Simulation summary

DFT-r2SCAN run on FeNi3S4 (P-43m) (remark: doubtful) finished: DOS within ~0.2 eV of EF = 0.536 states/eV per atom, electron spin polarization in an energy window around EF = 64.04 %, arithmetic mean of the Voigt and Reuss shear moduli = 26.52 GPa, modulus of elasticity (Hill average) = 68.66 GPa, elastic stiffness c11 = 110.0 GPa, elastic stiffness c12 = 28.46 GPa
WC run on IrNiSi (P4/nmm) finished: DOS within ~0.2 eV of EF = 0.788 states/eV per atom